DFT results

Crystal	Symmetry	Case	Method	Remark	Result
NbC	Fm-3m	Bi migration by the vacancy mechanism, on Nb's site, paired with a vacancy of Nb	DFT (r2SCAN)	not checked against measurements; an upper bound; activation energies built on it missed their lab check	migration energy for three-dimensional diffusion 3.52 eV
diffusion of the pair of substitutional Ti and a vacancy on Al sites in bulk θ-CuAl2	-	-	DFT (r2SCAN)	not checked against measurements	migration energy (Em) 1.50 eV
zirconium disilicide (ZrSi₂)	No. 63	vacancy-assisted Hf migration, on Zr's site, paired with a Zr vacancy, axes c < a < b	DFT (r2SCAN)	not checked against measurements; activation energies built on it missed their lab check	activation energy for migration within the (010) plane 5.27 eV; upper limit on the migration energy for diffusion in all three dimensions 5.89 eV; highest transition-state energy among the impurity hops, referenced to the ground-state impurity–vacancy complex 5.14 eV
Pd2Si	P-62m	Zn migration by the vacancy mechanism, on Pd's site, paired with a vacancy of Pd	RPBE on r²SCAN geometries	not checked against measurements; activation energies built on it missed their lab check	activation energy for migration within the (001) plane 0.96 eV; upper limit on the migration energy for diffusion in all three dimensions 1.20 eV; highest transition-state energy among the impurity hops, referenced to the ground-state impurity–vacancy complex 0.18 eV
diffusion of the pair of substitutional Si and a vacancy on Ta sites along the Σ7 (21-30) twin boundary in WC-type TaN	-	-	RPBE	not checked against measurements	migration barrier along [0001] 3.49 eV; migration barrier along [4-510] 5.42 eV
elemental silver (Ag)	No. 225	vacancy-assisted Ca migration, substituting for Ag, as a complex with a vacant Ag site	PBEsol on r²SCAN geometries	not checked against measurements	migration energy for three-dimensional diffusion 0.66 eV; highest transition-state energy among the impurity hops, referenced to the ground-state impurity–vacancy complex 0.23 eV; solute–vacancy binding enthalpy at 0 K (positive when the pair is bound) 0.17 eV
molybdenum monocarbide (MoC)	No. 187	Mn interstitial migration	RPBE on r²SCAN geometries	not checked against measurements	activation energy for migration within the (001) plane 1.41 eV; upper limit on the migration energy for diffusion in all three dimensions 3.21 eV; highest saddle-point energy along the Mn diffusion path relative to bulk Mn 7.13 eV
Ti₂AlC	No. 194	vacancy-assisted K migration, substituting for Al, as a complex with a vacant Al site	optB86b-vdW on r²SCAN geometries	not checked against measurements; a structure wasn't relaxed in its final electronic state; activation energies built on it missed their lab check	activation energy for migration within the (001) plane 0.73 eV; highest transition-state energy among the impurity hops, referenced to the ground-state impurity–vacancy complex 0.22 eV